compound & symmetry & method & remark & result & experimental value \\
\hline
CeN (cerium mononitride) & P6$_3$mc & r2SCAN meta-GGA & - & density 6.50 g/cm³; energy above competing phases 175 meV/atom; cohesive energy 5.91 eV/atom & CeN (Fm-3m): cohesive energy = 293 kcal/mol, or 6.35 eV per atom (six-coordinate structure); CeN (cubic, Fm-3m): density = 8.09 g/cm³ (theoretical density) \\
CdAu$_2$SnO$_4$ & P2/m & r²SCAN+rVV10 & - & shear modulus 33 GPa; Young's modulus 92 GPa & - \\
GaAl$_3$As$_4$(310) & P-43m & r2SCAN meta-GGA & perhaps lowered by a distortion & surface energy 1.1 J/m² & - \\
Tl$_2$GeTa$_2$O$_4$(BO$_4$)(AsO$_4$) & P2$_1$2$_1$2$_1$ & r2SCAN meta-GGA & - & bulk modulus 115 GPa & - \\